crystal, case, method, remark, log10[uptake rate on Cu(111) / uptake rate on HfO2] at 150 °C, log10[uptake rate on Cu(111) / uptake rate on HfO2] at 250 °C
clean Cu(111) vs. amorphous HfO2 with 6.7 OH/nm², "initial uptake of HfI4 after the inhibitor acetylacetone (enol) (100 Pa; a full layer wherever it stays), precursor at 10 Pa", transition-state theory on rev-vdW-DF2//r2SCAN+rVV10 (no better than guessing on published processes), "this method missed its lab check on sticking probabilities; first steps on ideal surfaces, not a film's selectivity; one patch of a glass that a learned potential made; this approach missed its lab check on selectivity; uptake on Cu(111) is rough; uptake on HfO2 is rough", 13.3, 11.8